Co5MnTi4 in P4/mmm, (110) surface plane, film thickness 6.2 Å
functional: GGA-PBEsol
net moment: 0.4 μB/atom

MgB2F8 in C2/m, sheet, 1 layer
functional: rVV10
cleavage energy: 0.3 J/m2

PtCoW2 in I4/mmm, (100) surface plane, film thickness 5.6 Å
functional: HSE
calculated band gap: 0.0 eV

WPt3Cu2 in P4/mmm, (101) surface, 8.0 Å film
functional: GGA-PBEsol
density of states within about 0.2 eV of the Fermi level: 0.690 states/eV per atom